Calculated properties

Calculations on TaSi2CGe2 [Imm2] with rev-vdW-DF2 yield a density of states within about 0.2 eV of the Fermi energy of 0.340 states/eV per atom.

Calculations on CaZnO2 [Pnma] with PET-OMAD-S (machine-learned potential) yield a B0 of 109 GPa.

Calculations on AgHSe [Aem2] with r2SCAN+D3(BJ) yield a formation energy of -0.03 eV per atom.

With MACE-MPA-0 (machine-learned potential), we obtain for LaLu2NO2 [P-3m1] a formation energy of -2.71 eV per atom.

With r2SCAN, we obtain for Y4AsSbBi2 [P2/m] (using the Sc4AsSbBi2 cell parameters) (remark: without LO-TO splitting) a highest Γ-point phonon frequency of 232 cm-1.

With PBEsol, we obtain for Mg2Ge2PN3 [C2] an aggregate shear-wave velocity VS of 3.746 km s⁻¹ and a Debye temperature from elastic constants of 519.6 K.

Calculations on V3B4 [Immm] with r2SCAN+D3(BJ)-ATM yield a density of states within about 0.2 eV of the Fermi energy of 0.379 states/eV per atom.

Calculations on CdHgZn2Te4 [P-42m] with PET-OMAD-S (machine-learned potential) yield a Hill-averaged shear modulus GH of 17.31 GPa, an E_VRH of 45.83 GPa, an elastic constant C11 of 56.90 GPa, an elastic constant C12 of 35.13 GPa, an elastic constant C13 of 37.02 GPa and an elastic constant C33 of 58.55 GPa.